{"formula": "amorphous oxide of In and Zn in the atomic ratio 1:1", "case": "Zn atom (neighbours O at 1.88, 1.90 and 1.95 Å; nearest metal In at 3.02 Å; 4.5 Å from the defect) at an O vacancy holding one H (charge 0; as H on metal; the missing O was bonded to 3 In; nearest metals In at 2.0 Å, In at 2.3 Å, Zn at 2.8 Å, In at 2.8 Å and Zn at 3.2 Å)", "xc": "DFT (r2SCAN)", "remark": "a learned potential made the glass; it may ionize in a larger cell; this form is never the stable one in HSE06", "Ns↑ − Ns↓ in the atom's PAW sphere [electrons]": 0.008, "np↑ − np↓ within the atomic PAW sphere [electrons]": 0.020, "net spin of d character in the atom's projector augmented-wave sphere [electrons]": 0.014}
{"formula": "initially clean rutile GeO₂(110) with 2.8 O atoms per nm² each replaced by 2 F atoms", "case": "1.07 nm² slab cell", "xc": "r2SCAN+rVV10", "remark": "from a provisional projection; sensitive to the slab's thickness", "back-bond strength as mean ICOHP before modification, Ge–O bonds that stay intact at surface Ge bonding to 1 added F [eV]": -5.55, "avg. ICOHP (Ge–O back bonds, intact), after modification, surface Ge bound to 1 added F [eV]": -5.65}
{"formula": "amorphous oxide of In and Ga in the atomic ratio 2:1", "case": "In atom (neighbours O at 2.06, 2.08, 2.08, 2.13 and 2.26 Å; nearest metal In at 3.10 Å; 2.07 Å from the defect) at an O vacancy (charge +2; the missing O was bonded to 2 In and 2 Ga; nearest metals In at 2.1 Å, Ga at 2.2 Å, In at 2.2 Å, Ga at 2.5 Å and Ga at 3.7 Å)", "xc": "DFT (r2SCAN)", "remark": "such values missed their lab check, which had only other elements; a learned potential made the glass", "¹¹⁵In quadrupolar coupling constant C_Q [MHz]": -158, "quadrupole asymmetry parameter η": 0.83}
{"formula": "Si₃N₄/Al₀.₂₅Ga₀.₇₅N system (polar Al₀.₂₅Ga₀.₇₅N orientations)", "case": "N atom (bonded to 1 H at 1.05 Å, 1 N at 1.52 Å and 2 Si at 1.92 to 1.96 Å; 1.5 Å from the defect's centre; 2.2 Å into the amorphous Si3N4 from the interface at the metal face (0001) of Al0.25Ga0.75N) at an N dangling bond (backed by two Si and one Ga) (charge +1; 1.4 Å into the amorphous Si3N4 from the interface at the metal face (0001) of Al0.25Ga0.75N) in a stack", "xc": "HSE06 ΔSCF", "remark": "atoms' shifts narrowly missed their lab check; one small model of the interface", "N 1s core-level shift relative to the same atom in the defect-free structure [eV]": 3.28}
{"formula": "amorphous GeSe₂ network", "case": "reaction Ge-Se + NH3 → Ge-NH2 + H-Se of one molecule with one Ge-Se bond, a single typical 2.35 Å bond between the attacked Ge (bound to 4 Se) and the leaving Se (bound to 2 Ge, bond angle 107°)", "xc": "PBE0-D3(BJ) on r2SCAN+rVV10 geometries", "remark": "not checked against measurements; a learned potential made the glass", "energy of the pre-reaction complex relative to the gas-phase molecule and the bare glass [eV]": -0.16}
{"formula": "tetragonal (P42/nmc) ZrO₂ co-doped with 6.25 at.% Mg and 6.25 at.% W (cation basis)", "case": "unstressed, disorder represented by a single Zr₂₈Mg₂W₂O₆₄ quasirandom cell", "xc": "DFT (LDA)", "remark": "not checked against measurements; the tetragonal cell is distorted, and is tetragonal only on average", "mean optical dielectric constant": 5.52}
{"formula": "Ga vacancy with added 3 H near the interface of SiO2 on the polar faces of GaN", "case": "d = 3.3 Å into GaN, interface 1: Ga-polar GaN(0001)/SiO₂", "xc": "hybrid DFT (HSE06)", "remark": "one site in one model; the defect moves or rebonds away from this site; not checked against measurements", "binding energy of 3 H atoms with respect to free atoms, positive for bound, Fermi level at the GaN valence-band edge [eV]": 11.97}
{"formula": "amorphous In-Ga-Zn oxide (In:Ga:Zn = 5:1:6)", "case": "In atom (bonded to 6 O at 2.07 to 2.58 Å), defect-free, quenched sample 6", "xc": "DFT (r2SCAN)", "remark": "such values missed their lab check, which had only other elements; a learned potential made the glass", "¹¹⁵In quadrupolar coupling constant C_Q [MHz]": 249, "quadrupole asymmetry parameter η": 0.56}
{"formula": "oxidation of the Si–H bond in the silicon cluster model Si(SiH₃)₃–H by HO₂⁻ in aqueous solution", "case": "no extra waters treated explicitly, 1 molar etchant, oxidation in multiple steps", "xc": "r2SCAN-D4/SMD//B3LYP-D4", "remark": "this method missed its lab check; the change with temperature is unreliable; B3LYP-D4 and ωB97M-V disagree, so the saddle may be misplaced; with so few waters the barrier may be far off", "log10 of the per-bond transition state theory rate in s⁻¹ at 80 °C in 1 M etchant": 8.5}
{"formula": "bare Ag(111)", "case": "ordered monolayer of the carboxylic acid C7HF5O2 (R-COOH → RCOO* + ½ H2, R = pentafluorophenyl), 3.97 molecules per nm², 2 per cell", "xc": "r2SCAN+rVV10 on rev-vdW-DF2 geometries", "remark": "not checked against measurements", "reaction energy per molecule relative to the uncoated surface and gas-phase molecules (negative = favorable) [eV]": -1.09, "substrate workfunction (WF) before SAM deposition [eV]": 4.53}
{"formula": "tungsten disilicide", "sg": "I4/mmm", "case": "Os_Si center", "xc": "DFT (r2SCAN)", "remark": "not checked against measurements; may not be converged with the cell's size", "solution energy of Os relative to bulk Os and bulk Si [eV]": 3.82}
{"formula": "amorphous oxide of In and Ga in the atomic ratio 1:2", "case": "O atom (bonded to 3 Ga; 3.68 Å from the defect) at an O vacancy (charge +2; the missing O was bonded to 3 Ga; nearest metals Ga at 1.9 Å, Ga at 2.2 Å, Ga at 2.6 Å, In at 2.8 Å and Ga at 3.1 Å)", "xc": "DFT (r2SCAN)", "remark": "such values missed their lab check; a learned potential made the glass; includes a lasting rearrangement of the glass", "C_Q(¹⁷O) [MHz]": 3.90, "quadrupole asymmetry parameter η": 0.75}